DFT results

compound  symmetry  case  method  remark  result
Ta2W2Se7Te  P1, #1  +0.8% strain applied along the [001] axis  r2SCAN+D3(BJ)  doubtful: the cells may differ in a second way, such as a distortion that only some of them made, so their differences needn't come from the stated change  density of states N(E) averaged over approximately E_F ± 0.4 eV 0.441 states/eV per atom; strain-induced change in total energy 0.062 meV per atom
Ti5Mo2C3N4  Imm2, #44  ε_biax = +1.5% in the (100) plane  DFT (PBEsol)  doubtful: the average over energy may be far from the value at the Fermi level itself, and can even change the other way  density of states N(E) averaged over approximately E_F ± 0.4 eV 0.427 states/eV per atom
W2NbMoGe2Si6  Pm, #6  -  DFT (PBE)  -  density of states N(E) averaged over approximately E_F ± 0.4 eV 0.233 states/eV per atom
NbW3Se6Te2  Pm, #6  +1.6% axial strain along [010] at fixed cross-section  WC  doubtful  density of states N(E) averaged over approximately E_F ± 0.4 eV 0.273 states/eV per atom
W2TiSnS8  P-6m2, #187  -  GFN1-xTB (tight binding)  doubtful: it relaxed to a cell whose proportions differ from the given one's by over 8%  density of states N(E) averaged over approximately E_F ± 0.4 eV 0.305 states/eV per atom
NbSb2  C2/m, #12  -  DFT (r2SCAN)  -  density of states N(E) averaged over approximately E_F ± 0.4 eV 0.211 states/eV per atom
NaYIr5Ag5  Cmm2, #35  9 GPa  DFT (PBE)  -  density of states N(E) averaged over approximately E_F ± 0.4 eV 0.613 states/eV per atom
NbSi5C3Ge3  P3m1  -  SCAN  -  density of states N(E) averaged over approximately E_F ± 0.4 eV 0.280 states/eV per atom
ordered NbAs0.375P0.625  Cm, #8  ε_biax = +3% in the (001) plane  DFT (PBE)  doubtful: the average over energy may be far from the value at the Fermi level itself, and can even change the other way  density of states N(E) averaged over approximately E_F ± 0.4 eV 0.319 states/eV per atom
PtHgIn  R3m  -  LAK  -  density of states N(E) averaged over approximately E_F ± 0.4 eV 0.382 states/eV per atom
Au4Al5Zn3  P-42m, #111  -  DFT (PBE)  -  density of states N(E) averaged over approximately E_F ± 0.4 eV 0.345 states/eV per atom
Pb2SnSe3  Pmmm, #47  3 GPa  DFT (PBEsol)  -  density of states N(E) averaged over approximately E_F ± 0.4 eV 0.403 states/eV per atom
ordered CuS0.5Te0.5  Cm, #8  lattice fixed to that of Mn2STe  DFT (PBEsol)  -  density of states N(E) averaged over approximately E_F ± 0.4 eV 0.769 states/eV per atom
ordered Ta0.25Nb0.75S2  R3m, #160  -  TPSS  doubtful  density of states N(E) averaged over approximately E_F ± 0.4 eV 0.639 states/eV per atom
WSnS3Te  P-6m2  -  optB88-vdW  -  density of states N(E) averaged over approximately E_F ± 0.4 eV 0.220 states/eV per atom
pyrite-type PdSb2  -  -  DFT (r2SCAN)  -  density of states N(E) averaged over approximately E_F ± 0.4 eV 0.310 states/eV per atom
ordered W0.5Mo0.5Te2  Pmn2_1, #31  -  DFT (LDA)  -  density of states N(E) averaged over approximately E_F ± 0.4 eV 0.334 states/eV per atom
Rh5B4  P6_3/mmc, #194  20 GPa  DFT (r2SCAN)  -  density of states N(E) averaged over approximately E_F ± 0.4 eV 0.289 states/eV per atom
ThCoGa4  Cmcm, #63  -1.5% strain applied along the [001] axis  DFT (PBEsol)  doubtful: the k-mesh, or the interpolation on it, may be too coarse  density of states N(E) averaged over approximately E_F ± 0.4 eV 0.417 states/eV per atom
ordered W0.75Mo0.25Si2  C2/m, #12  8 GPa  optB88-vdW  -  density of states N(E) averaged over approximately E_F ± 0.4 eV 0.121 states/eV per atom
Sn2Ge3Si7  P3m1, #156  -  AM05  -  density of states N(E) averaged over approximately E_F ± 0.4 eV 0.124 states/eV per atom
ordered Nb0.75Ta0.25Si2  C222, #21  -  MS2  -  density of states N(E) averaged over approximately E_F ± 0.4 eV 0.302 states/eV per atom
Ta3MnS6  P63/mcm  -  r2SCAN+rVV10  -  density of states N(E) averaged over approximately E_F ± 0.4 eV 0.347 states/eV per atom
ordered CoGe0.625Si0.375  R3, #146  -  DFT (PBEsol)  -  density of states N(E) averaged over approximately E_F ± 0.4 eV 0.468 states/eV per atom
Nb2S2TeSe  R3m, #160  ε_biax = -0.75% in the (0001) plane  DFT (LDA)  -  density of states N(E) averaged over approximately E_F ± 0.4 eV 0.766 states/eV per atom
simple cubic Si  -  initially R-3m  SCC-DFTB (tight binding)  -  density of states N(E) averaged over approximately E_F ± 0.4 eV 0.488 states/eV per atom
Hf3Mo3C4Si2  P-3m1  on the lattice of Ti3Mo3C4Si2  r2SCAN+rVV10  -  density of states N(E) averaged over approximately E_F ± 0.4 eV 0.394 states/eV per atom
HfNbTi2O8  Cmm2, #35  +2% strain applied along the [100] axis  DFT (r2SCAN)  -  density of states N(E) averaged over approximately E_F ± 0.4 eV 0.298 states/eV per atom; spin polarization near E_F 68.72 %; largest on-site spin moment 0.408 μ_B
La2ZnMo3O10  I-4m2, #119  -  DFT (PBE)  -  density of states N(E) averaged over approximately E_F ± 0.4 eV 0.462 states/eV per atom; spin polarization near E_F 24.31 %
ordered W0.375Mo0.625N  Cm, #8  +1.5% strain applied along the [001] axis  DFT (PBE)  -  density of states N(E) averaged over approximately E_F ± 0.4 eV 0.413 states/eV per atom; strain-induced change in total energy 3.598 meV per atom; axial stress under uniaxial loading (tensile positive) 8.479 GPa
PbSi11  Cm, #8  -  GFN1-xTB (tight binding)  -  density of states N(E) averaged over approximately E_F ± 0.4 eV 0.162 states/eV per atom; Voigt–Reuss–Hill shear modulus 36.63 GPa; E_VRH 93.91 GPa; polycrystalline Poisson's ratio ν (Hill average) 0.282; longitudinal sound velocity v_l (polycrystalline) 6.278 km s⁻¹; speed of sound (shear waves, polycrystal) 3.459 km s⁻¹
W2SeS6O3  Cmmm, #65  -  DFT (PBEsol)  -  density of states N(E) averaged over approximately E_F ± 0.4 eV 0.467 states/eV per atom